crystal	space group	functional	result
Sc₅Zr₅Ga₆	Amm2, No. 38	r²SCAN	crystal density 5.58 g/cm³; energy relative to the most stable decomposition products 16 meV per atom; cohesion energy 4.68 eV atom⁻¹; DOS(EF) 0.73 per eV per atom
Mg15ZnC8	F-43m	r2SCANh	theoretical energy gap 1.62 eV